Calculated properties

With DFT-r2SCAN, we obtain for the (001) surface of Hf2Au8Zn (Immm) (12.7 Å film) an avg. NN distance r<sub>NN</sub> of 2.702 Å, a film thickness measured between the outermost atomic centers of 10.85 Å and a minimum nearest-neighbour distance of 2.616 Å.
Calculations on SnHfMg<sub>2</sub>O<sub>6</sub> (No. 146) with DFT-r2SCAN yield a theoretical widest band gap in the vicinity of the Fermi level of 4.667 eV and a theoretical HOMO-LUMO gap of 4.667 eV.
With DFT-HSE06, we obtain for nitrogen at the oxygen position (N<sub>O</sub>) (site 2 of 2) in AlVSc<sub>2</sub>O<sub>6</sub> (No. 146) (x_N = 4.17%) a theoretical widest band gap in the vicinity of the Fermi level of 3.008 eV, a theoretical HOMO-LUMO gap of 3.008 eV, a total spin magnetic moment of the cell of 7 Bohr magnetons and a maximum local spin moment of 1.614 Bohr magnetons.
With DFT-r2SCAN, we obtain for Rh<sub>3</sub>GeBi<sub>2</sub> (No. 8) a density of states within about 0.4 eV of the Fermi energy of 0.507 states/eV per atom.
Calculations on HgAg<sub>2</sub>SiS<sub>3</sub>Se (No. 8) with DFT-r2SCAN yield an a of 8.053 Å, a cell length b of 7.897 Å and a lattice parameter c of 7.033 Å.
With r2SCAN+SOC, we obtain for BaRh2Zn2 (I4/mmm) (remark: doubtful: it includes the strain energy of another functional's geometry) an E<sub>form</sub> of -0.32 eV per atom.
Calculations on the (100) surface of Sc5Al3 (I4/mmm) (10.9 Å film) with DFT-HSE06 yield a density of states within about 0.2 eV of the Fermi energy of 0.765 states/eV per atom.
Calculations on ZrPd4Al3 (R-3m) with PET-OMat-S (machine-learned potential) yield an E<sub>form</sub> of -0.82 eV per atom.